DFT results

HSE06 with spin-orbit coupling gives the bismuth indium aluminum selenide Bi$_2$InAlSe$_5$ in P3m1 a Rashba coefficient of the valence edge in HSE06 of 1.28 eV Å, an overall share of the conduction edge's spins on one axis in HSE06 of 50 %, an excess of the least direct gap over the band gap with spin-orbit coupling in HSE06 of 0.00 eV, an overall share of the valence edge's spins on one axis in HSE06 of 50 % and a valley splitting of the valence edge in HSE06 of 0.000 meV.